TaNb2C3 [Cm]; MS2 (remark: doubtful: it includes the strain energy of another functional's geometry); E_rel (reference: C2/m ordering, 44% unlike pairs): -0.098 meV/atom
HfZr2N3 [C2/m], ordered, space group C2/m, 50% unlike pairs; GGA-PBE (remark: doubtful: it includes the strain energy of another functional's geometry); E_rel (reference: C2/m ordering, 44% unlike pairs): 4.484 meV/atom